[r2SCAN+U] RhFe3Zn2O8 [R-3m]: shear modulus of elasticity = 67.1 GPa, modulus of elasticity = 180 GPa, Poisson's ratio σ = 0.34, crystal density = 5.81 g/cm3, K = 189 GPa, elastic anisotropy index Aᵁ = 0.27
[r2SCAN+rVV10] ScY4Sb5 [I4/m]: first-neighbor distance r(Sc–Sb) = 2.98 Å, first-neighbor distance r(Y–Sb) = 3.06 Å
[r²SCAN] Sc2Mg2CuAu2Zn [P-4m2]: average partial charge on scandium by Bader partitioning = 1.57 e, average partial charge on magnesium by Bader partitioning = 1.57 e, average partial charge on copper by Bader partitioning = -1.06 e, average partial charge on gold by Bader partitioning = -2.17 e, average partial charge on zinc by Bader partitioning = -0.88 e
[r²SCAN] Mg4TiTa3N8 [R-3m]: hyperbolic bandwidth = 0.71 eV, mean imaginary dielectric constant ε₂ due to interband transitions at wavelengths of 800 to 2500 nm = 0.67